Simulation summary

* amorphous InGaZnO₄ cooled from the melt at 270 K/ps, O atom (bonded to 3 In; 3.64 Å from the defect) at interstitial H (charge -1; as a hydroxyl; nearest metals Ga at 2.6 Å, Zn at 2.6 Å, Ga at 2.7 Å, Zn at 2.7 Å and In at 3.0 Å): r²SCAN (remark: such values missed their lab check; a learned potential made the glass; it may ionize in a larger cell; metals trap two of the electrons, and in HSE06 such forms are almost never as stable as charge +1; includes a lasting rearrangement of the glass) ¹⁷O quadrupolar coupling constant C_Q 5.53 MHz, EFG asymmetry parameter η 0.32